Calculated properties

PBEsol+U run on stannite Cu₂ZnSiS₄ finished: theoretical smallest direct gap = 1.744 eV; vs observed: Cu2ZnSiS4 (wurtz-stannite, Pmn21): smallest direct gap = 3.32 eV (300 K)